Q: What does r²SCAN and HSE06 give for GaMnS7Y3 in P6_3?
A: The largest longitudinal e is 1.21 C/m², the largest longitudinal d is 14.9 pC/N, the largest shear d is 14.4 pC/N, the size of hydrostatic d is 7.8 pC/N, the largest longitudinal g is 88.9 mV m/N and the largest thickness coupling k2 is 8.7 %.